Calculations on O_C near the interface of SiO2 with the polar (0001) and (000-1) faces of 4H-SiC (4.2 Å into the 4H-SiC from interface 1, the Si face, (0001), of 4H-SiC against SiO2) with HISS (remark: one site in one model; the same calculation in HSE06 missed its lab check) yield an ε(+2/+1) − E_VBM, 4H-SiC of 2.08 eV and an ε(+1/0) − E_VBM, 4H-SiC of 2.72 eV.